First-principles data

Within r²SCAN+rVV10, Cr(110) on a MgWO4(010) substrate is found to have a film–substrate separation of 1.50 angstrom.